Calculated properties

| Compound | Symmetry | Case | Method | Remark | Substitutional energy [eV] |
|---|---|---|---|---|---|
| hafnium silicate | P2₁ | B substitutional on Si (site 1 of 2), 1 in 4 | r2SCAN meta-GGA | doubtful: it includes the strain energy of another functional's geometry | 4.6 |
| IrCoCu₂Al₄ | Cmm2 | Ni substitutional on Co, 1 in 4 | RPBE | doubtful: it includes the strain energy of another functional's geometry | 0.2 |
| ordered AlP₀.₅As₀.₅ | R3m | Hg substitutional on Al (next to 1 As and 3 P), under +4.5% of biaxial strain in the (0001) plane ({111} on the underlying cubic axes), 1 in 14 | MACE-MPA-0 (machine-learned potential) | - | 1.3 |
| InAlPSb | R3m | Ge substituting for P, 1 in 7 | DFT-LDA | doubtful | 1.3 |
| silicon carbide | P3m1 | B substitutional on C (site 4 of 5), 1 in 20 | revPBE | doubtful: it includes the strain energy of another functional's geometry | 2.0 |
| ordered Cd₀.₅Zn₀.₅O | P4̄m2 | Mg substitutional on Zn, 1 in 8 | SevenNet-l3i5 (machine-learned potential) | - | -2.4 |
| Ga₂AlN₃ | P6₃mc | Hg substitutional on Ga (site 1 of 2), 1 in 12 | PET-OMat-S (machine-learned potential) | - | 4.7 |
| Ir2Zn11 | I-43m | Ru substituting for Ir, 1 in 4 | PET-OMat-S (machine-learned potential) | - | 0.5 |
| InGaP2 | Pm | Ge substituting for P (site 4 of 6), 1 in 12 | DFT (PBEsol) | - | 1.4 |
| AgCuIn₄ | I422 | Pt substitutional on Ag, 1 in 4 | PET-OMAD-S (machine-learned potential) | - | -1.3 |
| WGeSi | I4mm | Zn substitutional on Ge, 1 in 9 | AM05 | doubtful: it includes the strain energy of another functional's geometry | 0.4 |
| ZnCdTe2 | P-4m2 | B substituting for Zn, 1 in 8 | PET-OMAD-S (machine-learned potential) | - | 2.6 |